DFT results

Formula	Space group	Case	Functional	Remark	Result
reaction Ru(dmbd)(CO)3* → Ru(CH3C(CH2)C(CH2)CH2)(CO)3* + H* on Al-terminated RuAl(100) precovered with 14.9 Al per nm²	-	1.61 nm² cell, dmbd: 2,3-dimethylbutadiene	r2SCAN+rVV10//rev-vdW-DF2	the same calculation in rev-vdW-DF2 missed its lab check on clean surfaces' barriers; the layer is metastable; DFT didn't follow the whole path	saddle-point energy with respect to the gaseous reactant -1.02 eV; difference in gas-referenced transition-state energy between the covered and clean surfaces (covered − clean) -0.55 eV
MnP-type PdSn	-	r²SCAN geometry, b < a < c setting	r2SCAN meta-GGA	-	average Fermi velocity 9.55 ×10⁵ m/s
Ru on W's site in amorphous W36Si14N50	-	mean over sites	PBEsol on r2SCAN geometries	not checked against measurements; a learned potential made the glass; only 2 sites gave a value; sites were chosen for an easy hop of the host's atom	vacancy binding energy, Eb, with a neighbouring W vacancy (positive if attractive) -0.25 eV
5-layer stack of MoS2 in AbA CaC AbA CaC AcA stacking	-	stacking notation starts at the bottom, capitals mark anions	rev-vdW-DF2 with spin-orbit coupling	not checked against measurements	V_2 − V_1 (mean electrostatic potential at each layer's atoms, layers numbered from the bottom) 70.1 mV; V_3 − V_2 (mean electrostatic potential at each layer's atoms, layers numbered from the bottom) -60.1 mV; V_4 − V_3 (mean electrostatic potential at each layer's atoms, layers numbered from the bottom) 59.8 mV; V_5 − V_4 (mean electrostatic potential at each layer's atoms, layers numbered from the bottom) -9.0 mV
RhZn₁₃	C2/m, monoclinic	r2SCAN-optimized geometry, lattice parameters a > b > c	LAK + Boltzmann transport with a constant mean free path	the same calculation in r2SCAN missed its lab check	nH(295 K) from the magnitude of the mean Hall coefficient 6.26 ×10²² cm⁻³; μH/λ at 295 K (mean free path λ in nm) 0.614 cm² V⁻¹ s⁻¹
LuAu₃Al₇	R-3c, rhombohedral	geometry optimized at the r²SCAN level	DFT (PBEsol)	-	average Fermi velocity 6.84 ×10⁵ m/s
gaseous ReF4⁺	-	triplet, cation of: rhenium tetrafluoride	B2GP-PLYP-D3(BJ)//ωB97X-D3(BJ)	the singlet is spin-contaminated, so the true gap is probably about twice this	relative electronic energy of the singlet (triplet = 0) 0.36 eV
Si–Cl bond cleavage by OH⁻ in aqueous solution in the Si(OSiH₃)₃-Cl cluster model of SiO₂ with residual Cl	-	adduct-free direct pathway, 1 M etchant, 3 added explicit waters	ωB97M-V/SMD//B3LYP-D4	this method missed its lab check	overall free-energy barrier ΔG‡ (25 °C, largest climb from the reactants or any earlier minimum) 44.4 kJ mol⁻¹; log10(k_Eyring/s⁻¹) per bond at 25 °C with 1 mol/L etchant 5.0; decimal logarithm of the second-order Eyring rate coefficient per bond in dm³ mol⁻¹ s⁻¹ at 25 °C and infinite dilution 5.0
MoSi2	I4/mmm	S on Si's site	PBEsol + defect scattering theory	not checked against measurements; only the initial slope, as a whole at.% may add far less; may not be converged with the cell's size	orientationally averaged specific residual resistivity (dilute limit) 41.6 μΩ cm per at.%
OH-terminated amorphous Al₂O₃ (7.2 OH nm⁻²)	-	reaction [C6H5S]* + MoO2Cl2 → Cl* + [C6H5S]MoO2Cl at a full inhibitor layer of benzenethiol (bound by PhSH + OH* → C6H5S* + H2O; 2.7 per nm²), A = 1.11 nm² per cell	rev-vdW-DF2//r2SCAN+rVV10	not checked against measurements; one patch of a glass that a learned potential made; the slab has a lower form	reaction energy with the products still adsorbed, referenced to the separated reactants -1.26 eV; ΔE_rxn (separated reactants → separated products) -0.21 eV
gas-phase reaction Al(CH2CHCH2)I2 → AlI2 + CH2CHCH2	-	-	PBE0-D3(BJ)	not checked against measurements	enthalpy of reaction at 298 K 249.9 kJ mol⁻¹; reaction entropy at 298 K and 1 bar 168 J/(mol K)
the reaction CHCC* → CH* + C2* on Ni(111)	-	-	r2SCAN+rVV10//rev-vdW-DF2	the same calculation in rev-vdW-DF2 missed its lab check	Ea from the adsorbed reactant 1.20 eV
OH-terminated amorphous SiO₂ (4.1 OH nm⁻²)	-	reaction [C2H2N3]* + Mo(CO)6 → [C2H2N3]Mo(CO)5* + CO at a full inhibitor layer of 1,2,4-triazole (bound by triazole + OH* → C2H2N3* + H2O; 3.4 per nm²), surface cell area 1.45 nm², p = 10 Pa	transition-state theory on ωB97M-V//r2SCAN+rVV10	not checked against measurements; one patch of a glass that a learned potential made; the slab has a lower form; with estimated vibrations	Arrhenius activation energy for product desorption into the gas phase at 250 °C 0.10 eV; log10[k_des(product) (s⁻¹)] at 250 °C 12.6
CH₃N₄(1+) (solvent: water)	-	singlet, protonated at ring N ×2; ligand, in any protonation state: tetrazolate	ωB97M-V/SMD//B3LYP-D4 with 12 explicit outer waters	-	average total IAO charge on the outer-sphere water molecules 0.29 e
oxygen vacancy with 2 incorporated hydrogen atoms near the interface of amorphous Al₂O₃ on amorphous InGaZnO₄	-	6.6 Å into the a-InGaZnO₄ from interface 2	r2SCAN meta-GGA	one site in one model; a lower structure may be missing; includes a wider rearrangement of the stack; not checked against measurements	passivation energy gain relative to 2 free H atoms (positive = bound), for charge +2 both with and without the added atoms 5.59 eV
amorphous Si3N4 with 4.3 NH2 and 4.3 NH per nm²	-	reaction N-H* + butanal → N-(butanal·H)*, 1.16 nm² cell, gas at 10 Pa	transition-state theory on r2SCAN+rVV10	this method missed its lab check on sticking probabilities; its edge-sharing tetrahedra may be unusually reactive; one patch of a glass that a learned potential made; the slab has a lower form; with estimated vibrations	log10 of the pre-exponential factor for the reaction from the adsorbed state in s⁻¹ at 250 °C 11.2; log10(k/s⁻¹) from the adsorbed state at 250 °C 4.3